DFT results

CaRu2Ga3 (space group #63) by r2SCAN meta-GGA => interband ε2 (3 eV) 6.4, interband ε2 (5 eV) 7.5
Na2MgCdCl6 (space group #146) by r²SCAN + SOC => valence spin splitting 16 meV, conduction spin splitting 0.00 meV